Simulation summary

DFT-HSE06 predicts that Al3N2P (I-4m2, tetragonal) has a volume of 13.1 Å³/atom.

DFT-HSE06 gives anti-CdI2-type dititanium oxide (P-3m1, trigonal) (+2% strain applied along the [1-100] axis) (remark: without LO-TO splitting) a highest zone-center phonon frequency of 501 cm-1.

vdW-DF2 gives Sc4Al3N7 (R-3m, rhombohedral) a mean electron effective mass of 0.38 m_e.

PET-OMat-S (machine-learned potential) predicts that ZnPt2Ga (I4/mmm) has a volume of 14.9 Å³/atom.

BEEF-vdW predicts that MnRh2Ga (Fm-3m, cubic) (+1.5% strain applied along the [001] axis) has a net magnetic moment of 1.05 μB/atom.

PET-OMAD-S+D3(BJ) (machine-learned potential) gives HfZr2S2Se4 (P3m1) (+0.75% biaxial strain in the (0001) plane) an energy relative to the unstrained cell of 1.026 meV/atom and a mean in-plane stress, positive in tension of 0.991 GPa.

DFT-r2SCAN predicts that TiW3Si8 (Pmmm, orthorhombic) has a computed band gap of 0.00 eV.

evGW@r²SCAN gives LiBeP (R-3m, rhombohedral) a computed smallest direct gap of 3.503 eV.

SCAN+rVV10 predicts that Zr4Si4SeS3 (I4mm) has a volume of 17.4 Å³/atom.

DFT-HSE06 gives Sc3RuRh2Ga3 (P-62m, hexagonal) (remark: doubtful: it includes the strain energy of another functional's geometry) a formation energy of -0.92 eV/atom.

MACE-MPA-0 (machine-learned potential) predicts that HfZrMn2Fe2P4 (C222, orthorhombic) has a bulk modulus of 169 GPa.

DFT-r2SCAN gives CuGaSn2O6 (R3, rhombohedral) a density of 6.859 g/cm³, a mean distance to the nearest neighbour of 2.007 Å, a lattice constant a of 5.311 Å, a lattice constant c of 13.88 Å and a mean distance from the Ga site to its 6 nearest neighbours of 2.029 Å.

DFT-PBEsol gives MgHgSi2As4 (I-4, tetragonal) an elastic constant C13 of 53.02 GPa, an elastic constant C33 of 81.23 GPa, an elastic constant C44 of 40.10 GPa, a Poisson's ratio (Hill average) of 0.304, a longitudinal speed of sound in a polycrystal of 4.521 km/s and a transverse speed of sound in a polycrystal of 2.400 km/s.

DFT-PBEsol gives YCuSeTe (R-3m, rhombohedral) a formation energy of -1.04 eV/atom.

mBEEF gives FrYSe2 (R-3m, rhombohedral) (-1.6% strain applied along the [11-20] axis) a computed band gap of 2.51 eV.

DFT-HSE06 gives B4P2BiSb (P-4m2, tetragonal) a computed band gap of 0.82 eV.

PET-OMat-S (machine-learned potential) predicts that Zr3MoAu2 (P4/mmm, tetragonal) has a bulk modulus of 132 GPa.

MACE-MPA-0 (machine-learned potential) predicts that Ba2Co3S5 (Cmmm, orthorhombic) (remark: not the ground state; doubtful: it relaxed to a cell whose proportions differ from the given one's by over 8%) has a formation energy of -0.75 eV/atom.

HISS gives Ra2ZnSO6 (Fm-3m, cubic) a lowest optical phonon at the zone centre (negative if imaginary) of -101.6 cm⁻¹.

DFT-r2SCAN predicts that TaW2 (Cmme) has a density of states within about 0.2 eV of the Fermi level of 0.506 states/eV per atom, a Drude plasma energy (mean over directions) of 6.248 eV and a resistivity times mean free path, ρλ (mean over directions) of 9.860 10⁻¹⁶ Ω m².

rev-vdW-DF2 predicts that MgLuZn (P-62m) has a volume of 21.4 Å³/atom.

PET-OMat-S (machine-learned potential) gives rutile hafnium oxide (P42/mnm, tetragonal) (under biaxial strain of +1% in the (001) plane) a mean lattice thermal conductivity at 300 K of 19.61 W/(m K), a lattice thermal conductivity across the c axis at 300 K of 16.21 W/(m K), a lattice thermal conductivity along the c axis at 300 K of 26.40 W/(m K) and a mean lattice thermal conductivity at 300 K with a single isotope of each element of 19.71 W/(m K). Measurements on unstrained HfO2 (monoclinic, P21/c) find a thermal conductivity of 1.67 W/(m K) (311 K). Measurements on unstrained HfO2 (phase not stated) find a thermal conductivity of 1.14 W/(m K) (298 to 698 K) and a thermal conductivity of 1.7 W/(m K) (298 K, typical insulator ceramic, specific gravity 9.0).

DFT-r2SCAN predicts that LiCaRuGa3 (R3m, rhombohedral) (under biaxial strain of -0.75% in the (0001) plane) (remark: without LO-TO splitting) has a highest zone-center phonon frequency of 343 cm-1.

DFT-HSE06 gives NbRuNiAl (I-4m2, tetragonal) (under an applied pressure of 8 GPa) a volume of 13.4 Å³/atom.

DFT-HSE06 predicts that ordered Sn0.75Ge0.25Se (Cm, monoclinic) (under an applied pressure of 1.5 GPa) has a computed band gap of 0.69 eV.

DFT-PBEsol gives LiBaSrO6I (R3, rhombohedral) a density of 5.849 g/cm³, a mean distance to the nearest neighbour of 2.088 Å, a lattice constant a of 5.676 Å, a lattice constant c of 13.88 Å and a mean distance from the Li site to its 9 nearest neighbours of 2.573 Å.

MACE-MPA-0 (machine-learned potential) predicts that Rh2InSn3 (Fmm2, orthorhombic) has a volume of 20.1 Å³/atom.

MVS predicts that SnSi5C6 (P3m1, trigonal) has a hole mass (harmonic mean over directions) of 0.617 m_e.

r²SCAN-L predicts that MgHfCoGa (F-43m, cubic) has a density of states within about 0.2 eV of the Fermi level of 0.615 states/eV per atom and a mean Fermi velocity of 2.918 10⁵ m/s.

RPA@r²SCAN gives TaGa (Cmcm, orthorhombic) a formation energy of -0.26 eV/atom.

DFT-PBEsol predicts that In2Al3As5 (R-3m) has a volume of 19.9 Å³/atom.

rVV10 gives Sn2BiSbTe5 (R3m) a volume of 35.4 Å³/atom.